Simulation summary

r²SCAN gives Ag on a lattice site (Ag(C)) in cubic diamond (carbon) (net spin 2 μB at charge +1 and 3 μB at charge 0) (remark: the spin is unsure; such barriers missed their lab check, and real ones can be far lower) a Marcus capture barrier (hole capture at charge 0) of 1.55 eV.
r²SCAN predicts that the Al-vacancy pair (Al(Si)–Va(N)) in β-silicon nitride (on the N site with 3 Si neighbours at a mean 1.73 Å, net spin 0 μB at charge 0 and 1 μB at charge -1) (remark: such barriers missed their lab check, and real ones can be far lower) has a Marcus capture barrier (electron capture at charge 0) of 0.26 eV, a classical capture barrier from the configuration-coordinate curves (hole capture at charge -1) of 1.36 eV and a Marcus capture barrier (hole capture at charge -1) of 0.83 eV.
HISS gives an interstitial H atom (H(i)) in 2H-tungsten diselenide (net spin 0 μB at charge +1 and 1 μB at charge 0) (remark: the carrier changes its orbital on the way; such barriers missed their lab check, and real ones can be far lower) a Marcus capture barrier (electron capture at charge +1) of 0.00 eV and a Marcus capture barrier (hole capture at charge 0) of 0.34 eV.
r²SCAN predicts that antisite O on the N sublattice (O(N)) in disilicon dinitride oxide [No. 36] (net spin 0 μB at charge -1 and 1 μB at charge -2, in a metastable form at charge -1) (remark: one charge is never the lowest (negative U); from an extrapolated curve; such barriers missed their lab check, and real ones can be far lower) has a Marcus capture barrier (electron capture at charge -1) of 0.29 eV and a Marcus capture barrier (hole capture at charge -2) of 1.46 eV.
DD-r²SCAN gives antisite Al on the N sublattice (Al(N)) in aluminum nitride (net spin 1 μB at charge +3 and 0 μB at charge +2, in a metastable form at charge +2) (remark: one charge is never the lowest (negative U); a lower electronic state was found; such barriers missed their lab check, and real ones can be far lower) a Marcus capture barrier (electron capture at charge +3) of 2.00 eV, a classical capture barrier from the configuration-coordinate curves (hole capture at charge +2) of 1.74 eV and a Marcus capture barrier (hole capture at charge +2) of 1.40 eV.
DD-r²SCAN predicts that As on Ge's site next to C on Ge's site in diamond-cubic Ge [Fd-3m] (net spin 1 μB at charge 0 and 0 μB at charge -1) (remark: the pair isn't bound at some charges; such barriers missed their lab check, and real ones can be far lower) has a Marcus capture barrier (electron capture at charge 0) of 0.00 eV and a Marcus capture barrier (hole capture at charge -1) of 0.43 eV.
HISS gives the Si-vacancy pair (Si(As)–Va(As)) in gallium arsenide (net spin 1 μB at charge +1 and 0 μB at charge 0) (remark: one charge is never the lowest (negative U); other motions may carry the capture; one vibration describes it poorly; from an extrapolated curve; such barriers missed their lab check, and real ones can be far lower) a Marcus capture barrier (electron capture at charge +1) of 0.10 eV.
HISS gives the Ti-H pair (Ti(Si)–H(i)) in 4H-silicon carbide (on the quasi-cubic site of Si, net spin 0 μB at charge +1 and 1 μB at charge 0) (remark: one charge is never the lowest (negative U); other motions may carry the capture; one vibration describes it poorly; such barriers missed their lab check, and real ones can be far lower) a Marcus capture barrier (hole capture at charge 0) of 0.78 eV.
HISS predicts that C on Al's site in alpha-Al2O3 [R-3c] (net spin 0 μB at charge -1 and 1 μB at charge -2, in a metastable form at charge -1) (remark: it has rearranged away from the named sites; one charge is never the lowest (negative U); one vibration describes it poorly; other motions may carry the capture; such barriers missed their lab check, and real ones can be far lower) has a Marcus capture barrier (electron capture at charge -1) of 0.02 eV.
HISS gives interstitial H next to interstitial O in monoclinic HfO2 [P21/c] (net spin 0 μB at charge +1 and 1 μB at charge 0, in a metastable form at charge 0) (remark: a lower electronic state was found; one charge is never the lowest (negative U); the host also self-traps holes; from an extrapolated curve; such barriers missed their lab check, and real ones can be far lower) a Marcus capture barrier (hole capture at charge 0) of 0.03 eV.
DD-r²SCAN predicts that a C-on-O substitution (C(O)) in baddeleyite (zirconia) (on the O site with 3 Zr neighbours at a mean 2.09 Å, net spin 1 μB at charge +5 and 0 μB at charge +4, in a metastable form at charge +5) (remark: it has rearranged away from the named sites; one charge is never the lowest (negative U); one vibration describes it poorly; such barriers missed their lab check, and real ones can be far lower) has a Marcus capture barrier (electron capture at charge +5) of 0.69 eV.
HISS gives Ge on Si's site next to a vacancy of O in α-quartz SiO2 [P3221] (net spin 0 μB at charge +2 and 1 μB at charge +1) (remark: one charge is never the lowest (negative U); an unsure charge correction; the carrier changes its orbital on the way; one vibration describes it poorly; such barriers missed their lab check, and real ones can be far lower) a Marcus capture barrier (electron capture at charge +2) of 0.88 eV, a classical capture barrier from the configuration-coordinate curves (hole capture at charge +1) of 0.09 eV and a Marcus capture barrier (hole capture at charge +1) of 0.00 eV.
DD-r²SCAN gives the Ga-vacancy pair (Ga(Zn)–Va(In)) in IGZO [No. 10] (with its cations ordered, on the In site with 6 O neighbours at a mean 2.19 Å, net spin 1 μB at charge +1 and 2 μB at charge 0, in a metastable form at charge +1) (remark: may be a broken-symmetry spin state; one charge is never the lowest (negative U); the same atoms are lower as another defect; the carrier's state changes on the way, so the curve is extrapolated; such barriers missed their lab check, and real ones can be far lower) a Marcus capture barrier (electron capture at charge +1) of 0.40 eV.
r²SCAN predicts that Tc on Mg's site in MgO [Fm-3m] (net spin 3 μB at charge +2 and 2 μB at charge +1) (remark: such barriers missed their lab check, and real ones can be far lower) has a Marcus capture barrier (electron capture at charge +2) of 1.10 eV, a classical capture barrier from the configuration-coordinate curves (hole capture at charge +1) of 0.35 eV and a Marcus capture barrier (hole capture at charge +1) of 0.33 eV.
HISS predicts that Ir on Ti's site in rutile TiO2 [P42/mnm] (net spin 0 μB at charge -1 and 1 μB at charge -2) (remark: depends on the cell's size; the host also self-traps holes; from an extrapolated curve; such barriers missed their lab check, and real ones can be far lower) has a Marcus capture barrier (hole capture at charge -2) of 1.27 eV.
HSE predicts that the C-H pair (C(O)–H(i)) in HZO [No. 7] (on the O site with 1 Hf + 2 Zr neighbours at a mean 2.11 Å, net spin 0 μB at charge +3 and 1 μB at charge +2, in a metastable form at charge +2) (remark: it has rearranged away from the named sites; one charge is never the lowest (negative U); the carrier changes its orbital on the way; such barriers missed their lab check, and real ones can be far lower) has a Marcus capture barrier (electron capture at charge +3) of 0.00 eV.